Calculated properties

According to HSE06 hybrid DFT, a Zr atom (bonded to 6 O at 1.95 to 2.21 Å; 0.1 Å into the amorphous ZrO2 from the interface) in a stack of ZrO$_2$ on SiO$_2$ (both amorphous) (remark: one small model of the interface) has an IAO atomic charge of zirconium in the electronic ground state of 1.66 e.
According to HSE06 hybrid DFT, a Zr atom (bonded to 6 O at 1.97 to 2.21 Å; 4.9 Å into the amorphous Hf0.5Zr0.5O2 from the SiO2/Hf0.5Zr0.5O2 interface nearest the channel's upper face) in a stack of (001) silicon with Hf$_{0.5}$Zr$_{0.5}$O$_2$ over an interlayer of SiO$_2$ (remark: one small model of the interface) has an IAO atomic charge of zirconium in the electronic ground state of 1.60 e.
At the HSE06 hybrid DFT level, a Zr atom (bonded to 6 O at 2.04 to 2.25 Å; 2.3 Å from the defect's centre; 1.0 Å into the orthorhombic Hf0.5Zr0.5O2 from the interface) at an O vacancy (charge -1; spin moment 1 μB; 0.3 Å into the orthorhombic Hf0.5Zr0.5O2 from the interface) in a stack of orthorhombic Hf0.5Zr0.5O2(100) on amorphous SiO2 (remark: one small model of the interface; the alloy is an ordered stand-in) shows an IAO atomic charge of zirconium in the electronic ground state of 1.49 e.
According to HSE06 hybrid DFT, a Zr atom (bonded to 6 O at 1.98 to 2.23 Å; 2.8 Å from the defect's centre; 1.1 Å into the amorphous ZrO2 from the interface) at interstitial H (charge +1; at the interface) in a stack of amorphous ZrO2 on amorphous Al2O3 (remark: one small model of the interface) has an IAO atomic charge of zirconium in the electronic ground state of 1.65 e.